{"formula": "gas-phase adduct of W(OH)3Cl2 with H2O preceding protonolysis to W(OH)4Cl and HCl", "case": "doublet", "xc": "ωB97X-D3(BJ)", "H-Cl bond distance (bond that forms during the reaction) [angstrom]": 2.87, "H-Cl MBO (bond formed on reaction)": 0.00}
{"formula": "gas-phase adduct of WO2Cl2 with CH3SH preceding protonolysis to WO2(CH3S)Cl and HCl", "case": "singlet", "xc": "ωB97X-D3(BJ)", "H-Cl bond distance (bond that forms during the reaction) [angstrom]": 3.11, "H-Cl MBO (bond formed on reaction)": 0.00}
{"formula": "the transition state of the gas-phase protolysis MoO(NH2)2Cl2 + NH3 → MoO(NH2)3Cl + HCl", "case": "singlet path, step 2 of 2", "xc": "ωB97X-D3(BJ)", "H-Cl bond distance (bond that forms during the reaction) [angstrom]": 1.44, "H-Cl MBO (bond formed on reaction)": 0.71}